Within LDA, Pt substituting for Nb in 2H-NbSe2 [P63/mmc] (1 in 8) (remark: doubtful: it includes the strain energy of another functional's geometry) is found to have an energy of substitution of 1.97 eV.
Sb substituting for Fe in FeIn2O4 [I41/amd] (1 in 4) was studied in r²SCAN (remark: doubtful: it includes the strain energy of another functional's geometry), where its energy of substitution equals 1.68 eV.
Au substituting for Co in Co2CuSi2 [P4/mbm] (1 in 12) was studied in HSE06, where its energy of substitution equals 2.22 eV.
Sn incorporated on the In sublattice (8-fold site) in orthorhombic AlInAs₂ [Amm2] (1 in 12) was studied in MS-PBEl (remark: doubtful: it includes the strain energy of another functional's geometry), where its energy of substitution equals 0.08 eV.